Simulation summary

Cd2AsBr (space group R3m), sheet, 4 layers by PBE+D3(BJ) => mean distance to the nearest neighbour 2.645 Å, height between the outermost atoms 25.27 Å, mean spacing of the layers 7.133 Å